Relaxed structures from a DFT study of Pt(C2H4)F5 adsorbed on Pt(111)

They can include metastable forms and reference structures, such as a clean host or a free molecule. Learned potentials proposed many of the starting structures, and made any amorphous part.

A slab (C2F5H4Pt77), relaxed in rev-vdW-DF2 with the first 38 atoms held:
88
Lattice="12.1874 0 0 -6.0937 10.5546 0 0 0 25" pbc="T T F"
Pt 0 0 6
Pt 4.811 0.555 6
Pt 9.622 1.111 6
Pt 2.245 1.667 6
Pt 7.056 2.222 6
Pt -0.321 2.777 6
Pt 4.49 3.333 6
Pt 9.301 3.889 6
Pt 1.924 4.444 6
Pt 6.735 5 6
Pt -0.641 5.555 6
Pt 4.169 6.111 6
Pt -3.207 6.666 6
Pt 1.604 7.222 6
Pt 6.414 7.777 6
Pt -0.962 8.333 6
Pt 3.849 8.888 6
Pt -3.528 9.444 6
Pt 1.283 9.999 6
Pt 3.207 0.37 8.283
Pt 8.018 0.926 8.283
Pt 0.641 1.481 8.283
Pt 5.452 2.037 8.283
Pt 10.263 2.592 8.283
Pt 2.886 3.148 8.283
Pt 7.697 3.703 8.283
Pt 0.321 4.259 8.283
Pt 5.132 4.814 8.283
Pt -2.245 5.37 8.283
Pt 2.566 5.925 8.283
Pt 7.377 6.481 8.283
Pt 0 7.036 8.283
Pt 4.811 7.592 8.283
Pt -2.566 8.147 8.283
Pt 2.245 8.703 8.283
Pt -5.132 9.258 8.283
Pt -0.321 9.814 8.283
Pt 4.49 10.369 8.283
Pt 1.609 0.178 10.53
Pt 11.219 1.291 10.531
Pt 3.861 1.841 10.529
Pt 8.655 2.407 10.529
Pt 1.286 2.951 10.521
Pt 6.098 3.51 10.53
Pt -1.281 4.071 10.528
Pt 8.347 5.192 10.528
Pt 0.97 5.746 10.531
Pt -1.588 6.864 10.534
Pt -4.159 7.965 10.524
Pt 5.436 9.074 10.548
Pt -1.91 9.63 10.535
Pt 6.433 0.717 10.572
Pt 3.543 4.636 10.561
Pt 5.769 6.294 10.56
Pt 3.218 7.398 10.588
Pt 0.671 8.531 10.604
Pt 2.871 10.174 10.589
Pt 0.033 0.03 12.817
Pt 4.814 0.563 12.842
Pt 9.637 1.161 12.815
Pt 2.256 1.669 12.829
Pt 7.062 2.241 12.823
Pt -0.314 2.791 12.825
Pt 4.504 3.301 12.819
Pt 9.308 3.901 12.829
Pt 1.919 4.407 12.788
Pt 6.778 4.992 12.817
Pt -0.663 5.553 12.805
Pt -3.197 6.677 12.83
Pt 1.547 7.258 12.825
Pt 6.465 7.795 12.8
Pt -0.991 8.358 12.845
Pt 3.86 8.944 12.841
Pt -3.515 9.459 12.834
Pt 4.21 6.075 12.884
Pt 1.264 10.049 13.106
F 4.254 6.123 14.888
F 1.583 6.824 14.903
F 3.873 8.922 14.972
C 1.37 10.384 15.175
H 8.425 0.341 15.336
H 6.645 0.553 15.351
H 0.272 8.637 15.945
C 1.164 9.253 16.132
Pt 2.669 7.885 16.219
H 1.149 9.643 17.165
F 1.662 6.912 17.52
F 3.64 8.811 17.577

A slab (C2F5H4Pt77), relaxed in rev-vdW-DF2 with the first 38 atoms held:
88
Lattice="12.1874 0 0 -6.0937 10.5546 0 0 0 25" pbc="T T F"
Pt 0 0 6
Pt 4.811 0.555 6
Pt 9.622 1.111 6
Pt 2.245 1.667 6
Pt 7.056 2.222 6
Pt -0.321 2.777 6
Pt 4.49 3.333 6
Pt 9.301 3.889 6
Pt 1.924 4.444 6
Pt 6.735 5 6
Pt -0.641 5.555 6
Pt 4.169 6.111 6
Pt -3.207 6.666 6
Pt 1.604 7.222 6
Pt 6.414 7.777 6
Pt -0.962 8.333 6
Pt 3.849 8.888 6
Pt -3.528 9.444 6
Pt 1.283 9.999 6
Pt 3.207 0.37 8.283
Pt 8.018 0.926 8.283
Pt 0.641 1.481 8.283
Pt 5.452 2.037 8.283
Pt 10.263 2.592 8.283
Pt 2.886 3.148 8.283
Pt 7.697 3.703 8.283
Pt 0.321 4.259 8.283
Pt 5.132 4.814 8.283
Pt -2.245 5.37 8.283
Pt 2.566 5.925 8.283
Pt 7.377 6.481 8.283
Pt 0 7.036 8.283
Pt 4.811 7.592 8.283
Pt -2.566 8.147 8.283
Pt 2.245 8.703 8.283
Pt -5.132 9.258 8.283
Pt -0.321 9.814 8.283
Pt 4.49 10.369 8.283
Pt 1.602 0.185 10.536
Pt 6.416 0.733 10.537
Pt 11.226 1.292 10.537
Pt 3.85 1.85 10.541
Pt 8.666 2.41 10.547
Pt 1.29 2.962 10.536
Pt 6.097 3.512 10.536
Pt 3.535 4.63 10.536
Pt 5.777 6.297 10.537
Pt 3.216 7.403 10.535
Pt 0.649 8.513 10.536
Pt 5.458 9.074 10.536
Pt -1.926 9.63 10.535
Pt 2.888 10.179 10.536
Pt -1.281 4.073 10.559
Pt 8.347 5.183 10.561
Pt 0.957 5.736 10.551
Pt -1.602 6.847 10.559
Pt -4.158 7.95 10.558
Pt 0.011 0.001 12.84
Pt 4.82 0.571 12.838
Pt 9.637 1.092 12.829
Pt 2.258 1.673 12.841
Pt 7.045 2.216 12.827
Pt -0.289 2.756 12.821
Pt 4.494 3.338 12.838
Pt 9.299 3.861 12.841
Pt 1.957 4.438 12.832
Pt 6.71 5 12.819
Pt -0.593 5.568 12.84
Pt 4.173 6.118 12.84
Pt 1.635 7.244 12.828
Pt 6.397 7.794 12.832
Pt -0.937 8.376 12.813
Pt 3.859 8.894 12.836
Pt -3.52 9.481 12.83
Pt 1.3 10.01 12.838
Pt -3.222 6.704 12.856
F 9.296 3.839 15.101
F -0.647 5.636 15.095
F -3.164 6.692 15.057
H -0.525 3.306 16.332
Pt -2.263 5.343 16.267
C -0.745 4.038 17.114
F 8.215 5.287 17.183
H 0.062 4.711 17.407
F -1.646 6.771 17.409
H 9.566 3.134 17.712
C -1.907 3.942 17.876
H -2.03 4.538 18.781

A slab (C2F5H4Pt77), relaxed in rev-vdW-DF2 with the first 38 atoms held:
88
Lattice="12.1874 0 0 -6.0937 10.5546 0 0 0 25" pbc="T T F"
Pt 0 0 6
Pt 4.811 0.555 6
Pt 9.622 1.111 6
Pt 2.245 1.667 6
Pt 7.056 2.222 6
Pt -0.321 2.777 6
Pt 4.49 3.333 6
Pt 9.301 3.889 6
Pt 1.924 4.444 6
Pt 6.735 5 6
Pt -0.641 5.555 6
Pt 4.169 6.111 6
Pt -3.207 6.666 6
Pt 1.604 7.222 6
Pt 6.414 7.777 6
Pt -0.962 8.333 6
Pt 3.849 8.888 6
Pt -3.528 9.444 6
Pt 1.283 9.999 6
Pt 3.207 0.37 8.283
Pt 8.018 0.926 8.283
Pt 0.641 1.481 8.283
Pt 5.452 2.037 8.283
Pt 10.263 2.592 8.283
Pt 2.886 3.148 8.283
Pt 7.697 3.703 8.283
Pt 0.321 4.259 8.283
Pt 5.132 4.814 8.283
Pt -2.245 5.37 8.283
Pt 2.566 5.925 8.283
Pt 7.377 6.481 8.283
Pt 0 7.036 8.283
Pt 4.811 7.592 8.283
Pt -2.566 8.147 8.283
Pt 2.245 8.703 8.283
Pt -5.132 9.258 8.283
Pt -0.321 9.814 8.283
Pt 4.49 10.369 8.283
Pt 6.405 0.737 10.534
Pt 11.227 1.288 10.53
Pt 8.663 2.406 10.527
Pt 6.091 3.519 10.53
Pt -1.276 4.072 10.532
Pt 8.35 5.19 10.522
Pt 5.768 6.3 10.545
Pt -1.592 6.849 10.532
Pt -4.161 7.976 10.531
Pt 0.644 8.504 10.532
Pt 5.458 9.079 10.534
Pt -1.923 9.63 10.534
Pt 2.88 10.178 10.53
Pt 1.623 0.217 10.577
Pt 3.84 1.867 10.593
Pt 1.291 2.955 10.554
Pt 3.526 4.625 10.6
Pt 0.982 5.708 10.577
Pt 3.213 7.391 10.557
Pt -0.002 0.005 12.833
Pt 4.823 0.529 12.833
Pt 9.617 1.109 12.827
Pt 7.097 2.201 12.81
Pt -0.377 2.766 12.806
Pt 4.566 3.302 12.848
Pt 9.3 3.898 12.826
Pt 6.784 5.02 12.794
Pt -0.675 5.579 12.834
Pt -3.204 6.685 12.829
Pt 1.584 7.234 12.828
Pt 6.445 7.813 12.817
Pt -0.964 8.339 12.832
Pt 3.849 8.915 12.823
Pt -3.518 9.463 12.839
Pt 1.29 9.993 12.83
Pt 1.842 4.417 12.936
Pt 4.187 6.146 12.858
Pt 2.217 1.686 13.005
H 2.805 4.577 14.868
C 2.118 2.352 15.003
F 5.004 3.41 15.043
C 1.93 3.819 14.983
F 4.336 6.219 15.045
H 3.069 2.002 15.421
H 1.262 1.835 15.455
H 1.095 4.253 15.543
Pt 3.9 4.628 16.228
F 5.443 5.057 17.282
F 2.769 5.769 17.27
F 3.502 3.133 17.359
